Calculated properties

BaF2(111), reaction Ba* + 2 F* + Al(CH3)3(g) → Ba vacancy + BaF(CH3)(g) + AlF(CH3)2(g) at a top Ba atom (originally bonded to 7 F), 1.48 nm² cell
functional: RPBE//r²SCAN+rVV10
remark: r2SCAN+rVV10 missed its lab check on which materials etch
overall reaction energy, normalized per atom removed: 5.03 eV

missing oxygen atom near the interface of o-Hf0.5Zr0.5O2(100) on a-SiO2, 4.6 Å into the amorphous SiO2 from interface 2, at a site bonded to 2 Si, Fermi level at the VBM of orthorhombic Hf0.5Zr0.5O2, against O2 molecules
functional: DFT-HSE06
remark: one site in one model; not checked against measurements
formation energy of the +1 charge state: 4.58 eV
formation energy of the 0 charge state: 5.29 eV

Ag_2 on the α-cristobalite SiO2(101) surface, surface F concentration 4.9 nm⁻², unreacted with the surface
functional: r²SCAN+rVV10
remark: this method missed its lab check
energy of the heaped or upright form less the flat-lying form: 0.00 eV

anatase polymorph of TiO2 doped substitutionally with 1 N (for O) and interstitially with 1 H per 8 formula units, lowest arrangement found, stress-free, space group Cm, the ideal anatase cell's axes a ≤ b, single domain at 0 K and fixed strain
functional: DFT-PBEsol
remark: the same calculation in r2SCAN+rVV10 missed its lab check
dielectric constant along b between fields of ±1 MV/cm: 65.1
field-induced polarization along b at 1 MV/cm: 5.67 μC/cm²
energy storage density at 1 MV/cm along b: 2.80 J/cm³

non-crystalline In–Ga–Zn oxide with [In]:[Ga]:[Zn] = 4:1:1, Ga atom (bonded to 4 O; to 5 O without the defect; 2.25 Å from the defect) at an O vacancy (charge +2; the missing O was bonded to 3 In and 1 Ga; nearest metals In at 2.2 Å, Ga at 2.2 Å, In at 2.4 Å, In at 2.7 Å and Zn at 3.0 Å)
functional: DFT-r2SCAN
remark: such values missed their lab check; a learned potential made the glass; includes a lasting rearrangement of the glass
⁷¹Ga C_Q: 29.2 MHz
EFG tensor asymmetry: 0.32

Ge(111), with one H on each top Ge atom, etch step (*Ge)SiI3 + I2(g) → *GeI + SiI4(g) (I2 breaking the last Si-Ge back bond), 1.25 nm² cell
functional: r²SCAN+rVV10
remark: its k-points omit Γ, so the gap may be too wide
HOMO level of the slab before the etch step (E_vac = 0): -4.91 eV
E_LUMO (slab, before reaction, vs. vacuum): -3.42 eV
highest occupied energy level of the slab relative to vacuum after the reaction step and removal of any gaseous product: -4.95 eV
lowest unoccupied energy level of the slab relative to vacuum after the reaction step and removal of any gaseous product: -3.46 eV

hexagonal La2O3 (space group P-3m1), C on La's site, charge +3, spin 1, about C1 symmetry, nucleus: O with 5 La at 2.70 to 2.79 Å and 2 O at 2.94 to 2.99 Å, with the most spin
functional: DD-PBE0 on HSE06 geometries
remark: a lower, rearranged state exists; not fully relaxed
¹⁷O isotropic hyperfine coupling constant: -18.7 MHz
¹⁷O axial hyperfine parameter b with A∥ = a + 2b: -63.6 MHz
¹⁷O quadrupolar coupling constant CQ: -16.1 MHz
site spin magnetisation (Voronoi-cell integration): 0.905 electrons

gas-phase ion-pair formation e⁻ + AcOtBu → (CH3)3COC(O)CH2⁺ (rearranged) + H⁻ + e⁻, parent molecule: tert-butyl acetate
functional: B2GP-PLYP-D3(BJ)//ωB97X-D3(BJ)
remark: not checked against measurements
reaction threshold energy from thermochemistry at 0 K: 11.49 eV

Ir(111), with a quarter layer of O in fcc hollows (2×2), C atom (in C3H5O; bonded to 2 H and 2 C) of reacted EtCOOH (split into C3H5O (on Ir and O) and OH (on Ir)), coverage 0.98 per nm²
functional: r²SCAN ΔSCF on r²SCAN+rVV10 geometries
remark: not checked against measurements; other products may be lower
core-level C 1s binding-energy shift (relative to C bonded to 2 H and 2 C in gaseous EtCOOH, after adding the adsorbate-free surface's work function): -1.11 eV
initial-state part of the C 1s shift (relative to C bonded to 2 H and 2 C in gaseous EtCOOH, after adding the adsorbate-free surface's work function): 0.69 eV
final-state (screening) part of the C 1s shift (relative to C bonded to 2 H and 2 C in gaseous EtCOOH, after adding the adsorbate-free surface's work function): -1.80 eV

fluorinated bixbyite In2O3(111), with 3.4 F per nm², ligand transfer F* + SiCl4 → Cl* + SiFCl3, which hands Cl to a top In atom (originally bonded to 3 O and 3 F), 1.78 nm² cell
functional: r²SCAN+rVV10
Cl-In separation at the saddle point (bond formed in the reaction): 3.89 Å
Si-F separation at the saddle point (bond formed in the reaction): 1.76 Å
interatomic Si-Cl distance in the activated complex (bond cleaved by the reaction): 2.26 Å
interatomic F-In distance in the activated complex (bond cleaved by the reaction): 2.37 Å
lower bound on the magnitude of the transition-state imaginary frequency: 34 1/cm

rock-salt ScSb (space group Fm-3m, no. 225), r2SCAN structure
functional: r²SCAN + Boltzmann transport with a constant mean free path
remark: this method missed its lab check; without dispersion, so weakly bound layers or chains may lie too far apart; the mean Hall coefficient's sign depends on the scattering that is assumed; the bands' parts of the mean Hall coefficient nearly cancel, so unequal scattering could change even its sign
initial slope dρ_H/dB of the ordinary Hall resistivity at 295 K (negative if electron-like): -5.65 ×10⁻¹⁰ m³/C

P21/c monoclinic ZrO2 with 3.12% La and 3.12% Ga cation-site substitution and 1.56% compensating O-site vacancies, stress-free, one quasi-random Zr30LaGaO63 cell
functional: HSE06 on r²SCAN+rVV10 geometries
remark: not checked against measurements
highest occupied level relative to that of the polar Pca2_1 phase, aligned at the anions: 0.04 eV
CBM position referenced to the CBM of the polar Pca21 phase, using anion alignment: -0.10 eV

9R Li (space group R-3m), (10-10) top surface, current along [-12-10], single crystal with fully diffuse surfaces
functional: r²SCAN + a Boltzmann size-effect model
295 K resistivity of a 5 nm-thick film: 16.4 uOhm cm
295 K resistivity of a 10 nm-thick film: 13.1 uOhm cm
295 K resistivity of a 20 nm-thick film: 11.3 uOhm cm

neutral Ca atom interacting with a neutral Zr atom in vacuum, lowest electronic state found, head-on collision, by centre-of-mass energy
functional: scalar-relativistic PBE0
remark: not checked against measurements
minimum approach distance at an energy of 1000 eV: 0.564 Å
minimum approach distance at an energy of 3000 eV: 0.3862 Å

thermal ALD of Ru on Ru(0001) from Ru(EtCp)(dmpd), then O2, then H2, doses: 10 Pa for 2 s then 100 Pa for 10 s then 100 Pa for 10 s, with 5 s purges, dmpd: 2,4-dimethylpentadienyl
functional: a mean-field microkinetic model on RPBE//rev-vdW-DF2 (worse than guessing on published processes)
remark: this model missed its lab check; the model has no sink for the precursor's carbon, so any that stays limits growth; no growth of Ru; that may be false, as this functional puts deposition too far uphill
net per-cycle Ru growth at 200 °C: 0.00 atoms/nm²
net per-cycle Ru growth at 300 °C: 0.00 atoms/nm²

bond scission of adsorbed HCOOH that gives HCOO* and H* on molybdenum (110)
functional: harmonic transition-state theory on rev-vdW-DF2
remark: this method missed its lab check on barriers
log10 k_fwd (s⁻¹) at 200 °C: 8.5
log10 k_fwd (s⁻¹) at 300 °C: 9.3
log10 k_fwd (s⁻¹) at 400 °C: 9.9
log₁₀(k_−1/s⁻¹), reverse step, per site with θ = 1 for each reacting adsorbate, T = 300 °C: -1.6
log10 of the reaction probability per gas-surface collision at 300 °C: 0.0

TiN(111) having a complete layer of O at the next N positions with H on one O in three, as against amorphous SiO2 with 4.1 OH/nm², initial uptake of tricarbonyl(trimethylenemethane)ruthenium after the inhibitor trimethoxy(propyl)silane (100 Pa; a full layer wherever it stays), precursor at 10 Pa
functional: transition-state theory on rev-vdW-DF2//r²SCAN+rVV10 (no better than guessing on published processes)
remark: this method missed its lab check on sticking probabilities; first steps on ideal surfaces, not a film's selectivity; one patch of a glass that a learned potential made; the limits are for a further step that takes 1 s or no time; the reference surface relaxed to a lower form; the slab has a lower form; this approach missed its lab check on selectivity
lower limit of log10(uptake rate on oxidized TiN / uptake rate on SiO2) at 250 °C: -6.4
lower limit of log10(uptake rate on oxidized TiN / uptake rate on SiO2) at 350 °C: -7.0
upper limit of log10 of the uptake rate on oxidised TiN over that on SiO2 at 250 °C: -4.0
upper limit of log10 of the uptake rate on oxidised TiN over that on SiO2 at 350 °C: -0.8

single Si_Al defect 5.4 Å beneath the Al-terminated Al3Ti(110) surface
functional: rev-vdW-DF2
remark: this method missed its lab check on pure metals
Si_Al defect formation energy with chemical potentials from solid Si and solid Al: -0.20 eV

the C11b MoSi2(110) / 7 atomic planes of N-terminated rock-salt TaN(111) / C11b MoSi2(110) junction, listed from the bottom up, matched at 3:7:3 surface cells, strained by up to 3.3%, each crystal's close-packed rows turned from the last one's by 19° then 19°
functional: r²SCAN + Landauer transport
remark: this method missed its lab check on sharp joins of pure metals; an idealized interface; sensitive to the cell, as the crystal has few channels
specific resistance: 50.5 fΩ m²
mean probability of electron backscattering at the interface: 85.3 %
Landauer–Büttiker conductance per unit area: 0.01689 ×10¹⁵ S/m²

PtAl2 (space group Fm-3m), Cl on Pt's site
functional: r²SCAN + defect scattering theory
remark: not checked against measurements
dρ_0/dc (c → 0): 14.1 μΩ cm per at.%

Cu3Au-type TiIr3
functional: RPBE + Boltzmann transport
remark: the same calculation in r2SCAN missed its lab check
intrinsic (phonon-limited) resistivity ρ at 295 K: 13.5 uOhm cm
intrinsic (phonon-limited) resistivity ρ at 373 K: 17.2 uOhm cm
intrinsic (phonon-limited) resistivity ρ at 673 K: 30.9 uOhm cm

hexagonal BN (space group P6_3mc, no. 186), glide on (10-10) with slip vector 1/3[-12-10], between atomic planes 0.73 Å apart, between its closer planes
functional: DFT-r2SCAN
remark: not checked against measurements
unstable stacking-fault energy, also relaxed sideways: 3204 mJ/m²
fractional slip displacement at the energy maximum, with lateral as well as normal relaxation: 0.3

gas-phase oxygen transfer Pt(CH3)2(cod) + N2O → PtO(CH3)2(cod) + N2, cod: 1,5-cyclooctadiene
functional: ωB97X-D3(BJ)
remark: a species has a lower, rearranged form
new Pt–O bond length in the first product: 1.81 Å
first-product Mayer bond order for the newly created Pt–O bond: 1.46
Hirshfeld partial charge on the Pt atom of the first product: 0.56 e

non-crystalline In–Ga–Zn oxide with [In]:[Ga]:[Zn] = 1:3:2, O atom (bonded to 1 In and 2 Ga; 2.75 Å from the defect) at an O vacancy holding two H (charge 0; as two H on metals; the missing O was bonded to 2 Ga and 1 Zn; nearest metals Ga at 1.7 Å, Zn at 2.0 Å, Ga at 2.0 Å, Ga at 3.1 Å and In at 3.4 Å)
functional: HSE06 on r²SCAN geometries
remark: such values missed their lab check; a learned potential made the glass
C_Q(¹⁷O): 5.23 MHz

the aqueous equilibrium [In(H2O)6]³⁺ + C3H4N2 ⇌ [In(C3H4N2)(H2O)5]³⁺ + H2O, ligand, in any protonation state: imidazole
functional: ωB97M-V/SMD//B3LYP-D4 with no outer waters
remark: this method missed its lab check; the method's mean absolute error on like measurements is 8.1 log units
log10 of the stability constant at 25 °C: 6.7
standard free energy of reaction (ΔG°_r, 25 °C): -38.2 kJ/mol

cubic W (space group Im-3m, no. 229), in tension along [110], other stresses relaxed
functional: DFT-r2SCAN
remark: past the first instability in r2SCAN
ε_trans along [001] at ε_axial = +22.5%: -4.3 %
ε_trans along [001] at ε_axial = +25%: -4.9 %
ε_trans along [001] at ε_axial = +27.5%: -5.4 %
ε_trans along [001] at ε_axial = +30%: -6.0 %
ε_trans along [001] at ε_axial = +32.5%: -6.4 %
ε_trans along [001] at ε_axial = +35%: -7.0 %

InGaZnO4 in a low-density amorphous state at 5.24 g/cm³, O atom (of a hydroxyl; neighbours Zn at 2.12 Å (which has 4 O), In at 2.25 Å (5 O), In at 2.40 Å (6 O); H at 0.970 Å; 0.97 Å from the defect) at interstitial H (charge +1; as a hydroxyl; nearest metals In at 2.8 Å, Zn at 2.9 Å, In at 3.0 Å, Zn at 3.0 Å and In at 3.1 Å)
functional: DFT-r2SCAN
remark: not checked against measurements; a learned potential made the glass; includes a lasting rearrangement of the glass; without the cell's charged background, about 0.2 eV higher per unit of positive charge; with the core hole its sign may differ
initial-state oxygen 1s core-electron binding energy minus its mean value in the film without defects: 0.18 eV
defect-induced initial-state shift in the O 1s binding energy of the same atom: 1.02 eV

hydrogenated amorphous silicon nitride (SiN:H) with 20% H (modelled as Si44N62H26), one H2O molecule, at one cell's lowest site, centred 2.13 Å from the nearest atom of the undisturbed glass, closest contact H to N 1.90 Å, at rest
functional: r²SCAN+rVV10
remark: the glass is a bond-switching model; for the intact gas, which may also react with the glass
net Bader charge on the molecule: -0.04 e
max. bond length (molecule): 0.987 Å
max. glass-atom displacement: 0.14 Å
strain energy of the glass network: 0.06 eV

amidinate ligand loss from adsorbed Al(iPr-amd)(C2H5)2 to give Al(C2H5)2* and iPr-amd* on the mixed Al–Ni termination of NiAl(110), iPr-amd: N,N'-diisopropylacetamidinate
functional: optB88-vdW//rev-vdW-DF2
remark: the same calculation in rev-vdW-DF2 missed its lab check; a much lower path may exist; DFT didn't follow the whole path
forward activation barrier from the adsorbed reactant: 1.21 eV
apparent activation barrier, referenced to the gas-phase reactant: 0.06 eV

amorphous TiO2 film surface with an areal OH density of 4.1/nm², reaction C6H11* + H2 → C6H12 + H* at a full inhibitor layer of 3-hexyne (bound by hexyne + H* → C6H11*; 2.7 per nm²), 1.46 nm² cell, gas at 10 Pa
functional: transition-state theory on r²SCAN+rVV10
remark: this method missed its lab check on layers' densities and losses; one patch of a glass that a learned potential made; with estimated vibrations
log10 of the prefactor of the reaction from the adsorbed state in s⁻¹ at 250 °C: 10.1
log10 of the surface reaction rate constant relative to the adsorbed state, k in s⁻¹, T = 250 °C: -19.0

tetragonal MoSi2 (space group I4/mmm, no. 139), unsupported (001) film with a thickness of 0.39 nm, made, 3 atomic layers, both faces Si-terminated and cut 1.29 Å above the next Mo layer, 300 K, current along [010]
functional: PBEsol + non-self-consistent spin-orbit coupling on rescaled r²SCAN geometries
remark: not checked against measurements; the relaxation wasn't fully converged; functionals differ widely on its moments; run without spin, though it may be magnetic
ballistic conductance per unit width G/W: 8.03 G₀/nm
ballistic conductance per unit cross-sectional area: 1.60 ×10¹⁵ S/m²
Sharvin conductance per unit area relative to the bulk value: 13.6
relative conductivity σ/σ_bulk (constant-τ approximation, same τ for both): 10.1

single interstitial Ga atom in a-In2O3, charge +3, mean over cells
functional: DFT-r2SCAN
remark: a learned potential made the glass
Bader charge on the gallium (Ga) atom at the migration transition state: 1.83 e
net spin moment at the transition state of migration: 0 Bohr magnetons
dNN(Ga) at the migration transition state: 1.76 Å
E_strain of the glass (transition state of migration): 5.79 eV